DFT results

When a sheet of indium gallium selenide In₂GaSe₃ (+1% uniaxial strain along the shortest lattice vector, other dimensions fixed) is calculated with PBEsol, the ionization energy is 5.83 eV.
We ran PBE+D3(BJ) on TiSnS₂Se₂ [P3m1, No. 156] and found that its energy of formation is -0.83 eV/atom.